Relaxed structures from a DFT study of the reaction AlI3* → AlI2* + I* on Al/Sc-terminated Al3Sc(111) precovered with 3.0 (Cp) per nm²

They can include metastable forms and reference structures, such as a clean host or a free molecule. Learned potentials proposed many of the starting structures, and made any amorphous part.

A slab (Al84C30H30Sc28), relaxed in rev-vdW-DF2 with the first 56 atoms held:
172
Lattice="15.3199 0 0 -7.66 13.2674 0 0 0 27.5" pbc="T T F"
Sc 0 0 6
Al 7.66 0 6
Al 2.736 0.948 6
Al 10.396 0.948 6
Sc 5.471 1.895 6
Al 13.131 1.895 6
Al 0.547 2.843 6
Al 8.207 2.843 6
Al 3.283 3.791 6
Sc 10.943 3.791 6
Al -1.641 4.738 6
Al 6.019 4.738 6
Sc 1.094 5.686 6
Al 8.754 5.686 6
Al -3.83 6.634 6
Al 3.83 6.634 6
Al -1.094 7.581 6
Sc 6.566 7.581 6
Al 1.641 8.529 6
Al 9.301 8.529 6
Sc -3.283 9.477 6
Al 4.377 9.477 6
Al -0.547 10.424 6
Al 7.113 10.424 6
Al -5.471 11.372 6
Sc 2.189 11.372 6
Al -2.736 12.32 6
Al 4.924 12.32 6
Al 6.019 0.316 8.364
Al 13.678 0.316 8.364
Al 1.094 1.264 8.364
Sc 8.754 1.264 8.364
Al 3.83 2.211 8.364
Al 11.49 2.211 8.364
Sc -1.094 3.159 8.364
Al 6.566 3.159 8.364
Al 1.641 4.107 8.364
Al 9.301 4.107 8.364
Sc 4.377 5.054 8.364
Al 12.037 5.054 8.364
Al -0.547 6.002 8.364
Al 7.113 6.002 8.364
Al 2.189 6.95 8.364
Sc 9.848 6.95 8.364
Al -2.736 7.897 8.364
Al 4.924 7.897 8.364
Sc 0 8.845 8.364
Al 7.66 8.845 8.364
Al -4.924 9.793 8.364
Al 2.736 9.793 8.364
Al -2.189 10.74 8.364
Sc 5.471 10.74 8.364
Al 0.547 11.688 8.364
Al 8.207 11.688 8.364
Sc -4.377 12.636 8.364
Al 3.283 12.636 8.364
Sc 12.049 0.66 10.691
Sc 2.19 2.52 10.7
Sc 7.663 4.401 10.725
Sc 3.289 8.205 10.686
Sc 8.726 10.114 10.725
Sc -1.097 12.01 10.677
Al 4.404 0.641 10.788
Al -0.543 1.573 10.81
Al 7.124 1.558 10.84
Al 9.834 2.477 10.755
Al 4.929 3.462 10.808
Al 12.632 3.477 10.753
Al 0.007 4.447 10.811
Al 2.708 5.364 10.79
Al 10.372 5.411 10.76
Sc -2.181 6.339 10.75
Al 5.481 6.33 10.799
Al 0.578 7.277 10.826
Al 8.184 7.259 10.813
Al -4.378 8.22 10.832
Al -1.641 9.196 10.822
Al 5.99 9.151 10.822
Al 1.112 10.133 10.835
Al -3.819 11.029 10.779
Al 3.81 11.084 10.788
Al 6.541 12.035 10.822
Al 1.672 12.927 10.8
Al -6.033 12.954 10.803
Al 2.812 0.905 13.03
Sc 10.941 3.775 13.041
Al 5.947 4.768 13.046
Al 3.79 6.565 13.023
Al -1.012 7.704 13.042
Al 6.983 10.458 13.049
Al -5.395 11.397 13.031
Al -2.773 12.301 13.037
Al 8.322 2.79 13.122
Al 0.488 2.867 13.053
Al 3.3 3.826 13.094
Al -1.699 4.675 13.144
Al 11.407 6.558 13.142
Al 9.272 8.455 13.074
Al 4.254 9.62 13.088
Al 4.821 12.299 13.133
Al 0.14 13.186 13.093
Al 13.119 1.95 13.159
Al 8.785 5.664 13.199
Al 1.659 8.672 13.161
Al -0.441 10.472 13.165
Al 10.407 0.935 13.256
Sc 5.528 1.899 13.572
Sc 1.041 5.703 13.635
Sc 6.495 7.61 13.594
Sc -3.3 9.438 13.629
Sc -7.627 13.258 13.576
Sc 2.187 11.429 14.34
H 4.097 8.338 15.647
C 6.198 0.777 15.726
C 6.908 2.012 15.696
H 7.989 2.134 15.719
C 5.136 8.023 15.684
H -5.28 12.515 15.731
C -6.311 12.854 15.719
H -1.018 13.052 15.75
C 0.913 0.935 15.756
H 1.572 1.799 15.802
C 5.963 3.064 15.792
H -1.384 5.355 15.825
C -0.313 5.545 15.785
C 5.619 6.693 15.795
C 0.328 6.814 15.797
H -2.344 7.227 15.826
H 10.352 7.662 15.816
H -0.155 7.783 15.837
C -2.81 8.205 15.788
C -4.209 8.439 15.79
C 6.247 8.9 15.758
H 6.178 9.982 15.79
C 7.867 12.019 15.783
C -0.507 0.933 15.863
C 4.818 1.077 15.858
C 4.67 2.484 15.889
H 6.21 4.117 15.883
C 0.693 4.547 15.877
C 1.95 5.196 15.945
H 4.997 5.804 15.851
C 1.726 6.594 15.888
C 7.033 6.749 15.919
C 7.419 8.117 15.9
C -2.156 9.463 15.881
C -4.42 9.84 15.87
C -3.148 10.472 15.93
H 7.886 10.937 15.861
C 6.72 12.851 15.876
H 4.016 0.36 15.991
H 14.174 1.806 15.981
H 3.734 3.009 16.049
H 0.505 3.484 15.98
H 2.484 7.361 15.996
H -1.085 9.622 15.959
H -5.382 10.33 15.974
H 5.697 12.51 15.995
H 2.916 4.726 16.093
H 7.702 5.905 16.077
H 8.424 8.496 16.061
H -2.964 11.534 16.067
H 8.849 0.359 16.448
H 3.82 13.2 16.43
C 3.276 11.021 16.539
C 1.012 11.398 16.548
C 3.062 12.421 16.457
C 1.666 12.653 16.461
C 2.006 10.387 16.595
H 4.238 10.521 16.602
H -0.06 11.246 16.627
H 1.823 9.322 16.706
